Computed values

Calculations on gaseous NbCl4(OSiMe3) (name: tetrachloro(trimethylsiloxo)niobium) with PBE0-D3(BJ)//ωB97X-D3(BJ) (remark: not checked against measurements) yield a VIE of 10.04 eV, an IE_ad of 9.29 eV, a vertical electron affinity of 2.35 eV, an electron affinity (adiabatic) of 2.75 eV and a vertical photodetachment energy of the anion of 3.06 eV.
Calculations on gaseous As(iPr)3 (name: triisopropylarsine) with B2GP-PLYP-D3(BJ)//ωB97X-D3(BJ) yield a VIE of 7.92 eV and an IE_ad of 7.31 eV.
Calculations on gaseous WClBr4 (name: tetrabromochlorotungsten) with ωB97M-V//ωB97X-D3(BJ) (remark: not checked against measurements; unsure, as CCSD(T) disagrees) yield a VIE of 8.74 eV.
With CCSD(T)//ωB97X-D3(BJ), we obtain for gaseous S(OiPr)2 (name: diisopropoxosulfur) (remark: not checked against measurements) a VIE of 8.38 eV, an IE_ad of 7.73 eV and an electron affinity (adiabatic) of 0.14 eV.